* ZrSSe, sheet: PBE+SOC electron affinity 5.3 eV
* B1 LaTe: PET-MAD-S 1.6 (machine-learned potential) elastic stiffness constant C11 142.1 GPa, elastic stiffness constant C12 17.78 GPa, elastic stiffness constant C44 -0.48 GPa
* zinc-blende CuO: PBE formation energy -0.5 eV per atom; vs experiment: CuO (C2/c): formation enthalpy = -37.1 kcal/mol (298 K)
* ordered Sn₀.₂₅Si₀.₇₅O₂ (No. 25): PBE crystallographic density Dx 4.997 g/cm^3, average distance from each atom to its closest neighbor 1.811 angstrom, lattice parameter a 6.216 angstrom, length of lattice vector b 6.227 angstrom, c-axis length 5.683 angstrom
* TaSTe (F-43m): revPBE cell volume per atom 26 Å³/atom
* ordered Hf₀.₅Zr₀.₅O₂ (No. 7), under uniaxial strain of -2.4% in the [001] direction, other dimensions fixed: PBEsol computed energy gap 3.9 eV
* ZrHf₂Sr₃O₉ (No. 123), biaxial ε∥ = -1.5%, (001) plane: PBEsol electron band mass 0.48 m_e
* YLaSe₃ (No. 156): PBEsol bulk modulus 56 GPa
* Ga₅In₅CoLa₂ (No. 119), (100) in-plane biaxial strain of +1%, no out-of-plane cell relaxation: PBE density of states within about 0.4 eV of the Fermi energy 0.405 states/eV per atom, total energy per atom referenced to zero strain 1.470 meV atom⁻¹, average of the two in-plane principal stresses (tension taken as positive) 0.911 GPa
* InSbS₃ (No. 12): PBE+D3(BJ) formation energy -0.4 eV per atom
* NiAl (R-3m), +0.8% biaxial strain in the (0001) plane: PBE perpendicular strain ε⊥ along the (0001) normal -0.407 %
* ordered CsPbCl₁.₅I₀.₅Br (No. 25), biaxial ε∥ = +2%, (001) plane: PBEsol0 computed energy gap 2.9 eV
* Ga3O4 (Fd-3m), +1.6% uniaxial strain along [001], other dimensions held: r2SCAN density of states within about 0.4 eV of the Fermi energy 0.205 states/eV per atom, total energy per atom referenced to zero strain 2.082 meV atom⁻¹, axial stress under uniaxial loading (tensile positive) 3.763 GPa
* CrMo₅Ti₂N₈ (No. 156), biaxial ε∥ = +3%, (0001) plane: PBE density of states within about 0.4 eV of the Fermi energy 0.583 states/eV per atom, total energy per atom referenced to zero strain 30.77 meV atom⁻¹, average of the two in-plane principal stresses (tension taken as positive) 16.12 GPa
* ordered In₀.₅Ga₀.₅S₀.₅Se₀.₅ (No. 187): PBE+D3(BJ) electron band mass 0.13 m_e
* Pd₂YB₂C (No. 139), lattice fixed to that of YNi₂B₂C: PW91 computed energy gap 0.0 eV